First-principles data

We ran r2SCAN+U on CaFeSi2O6 (C2/c) and found that its magnetic moment is 0.00 Bohr magnetons per atom.

We ran r2SCAN meta-GGA on L10 NiPt (P4/mmm) and found that its G is 100 GPa and its Young's modulus is 263 GPa.

When the (10-12) surface of Ti10Si3As3 (P-62m) is calculated with r2SCAN meta-GGA, the surface energy γ is 1.78 J/m2.

When Rh$_3$LaSi$_2$ (Imma) is calculated with r2SCAN meta-GGA, the mass per unit volume is 8.49 g cm⁻³, the decomposition energy (negative if stable) is -56 meV atom⁻¹, the energy of cohesion is 6.04 eV atom⁻¹ and the DOS at E$_F$ is 0.16 per eV per atom.